First-principles data

We ran DFT-PBEsol on tetragonal TaSbV2O10 (P4) ((001) in-plane biaxial strain of +1.6%) and found that its energy relative to the unstrained structure is 1.909 meV atom⁻¹ and its average in-plane stress (tensile positive) is 1.954 GPa. When monoclinic WTi3Si4 (Pm) is calculated with DFT-PBE, the formation energy per atom is -0.57 eV per atom. When GaAlNSb (Pmm2) is calculated with PET-OMAD-S (machine-learned potential), the V/N is 18.2 Å³/atom. We ran MACE-MPA-0 (machine-learned potential) on monoclinic Ga7AlAs6Sb2 (Pm) and found that its formation energy per atom is -0.29 eV per atom.